Compound  Symmetry  System  Method  Remark  net magnetic moment μ [Bohr magnetons per atom]
Au₂Ho  I4/mmm  (100) facet, d_slab = 3.7 Å  r²SCAN  -  1.2
MnSrBa₂S₅O  I4mm  -  r²SCAN  -  0.1
CuAgCo  C2/m  -  vdW-DF2  -  0.5
Ti3In2  R-3m  (10-11) surface, 11.7 Å film  r²SCAN  doubtful  0.5
NiCoRu  I4mm  (100) facet, d_slab = 10.2 Å  DFT-LDA  doubtful  0.7
PdFeLa₂O₆  R3̄  (112̄0) facet, d_slab = 8.5 Å  HSE  not the ground state  0.4
Ni₂Co₂GeSi₃  Fmm2  -  DFT-LDA  -  0.1
ZnCoY₂  P4/mmm  (110) facet, d_slab = 7.2 Å  HSEsol  -  0.2
Rh₆IrFe₂  C2/m  (001) facet, d_slab = 12.9 Å  r²SCAN  -  0.9
Co₂CdF₆  P3̄1m  -  r2SCAN+rVV10  -  0.7
Cu₂CoRu  P4/mmm  -  r²SCAN  -  0.8
PtCoFe₆  P4/mmm  -  GGA-PBEsol  -  2.3
Mg4La2NdAg4  Immm  -  r²SCAN  -  0.4
plutonium(III) iodide  Cmcm  ultrathin sheet, number of layers: 2  rVV10+U  -  1.3
InAlGa₈Fe₂  I4/m  -  vdW-DF2  -  0.3
Co₄Rh  I4/mmm  (110) facet, d_slab = 3.6 Å  r²SCAN  -  1.8
IrMnCaO₄  P2/m  -  HSE  -  0.6
Co2Ge  Pnma  (100) surface, 9.9 Å film  r²SCAN  -  1.0
TaFeB  P-62m  (10-10) surface, 5.1 Å film  r²SCAN  -  0.6
CoRh₂Ir₈  C2/m  (001) facet, d_slab = 11.6 Å  r²SCAN  -  0.4
SrVO3  P21/m  -  HSEsol  -  0.2
FeCo3Pd3  Imm2  (100) surface, 5.3 Å film  GGA-PBEsol  -  1.4
AuCuO₂  P6₃/mmc  (101̄0) facet, d_slab = 5.2 Å  HSE  -  0.1
β-cobalt(II) pyrophosphate  -  (110) facet, d_slab = 10.0 Å  r²SCAN  -  0.5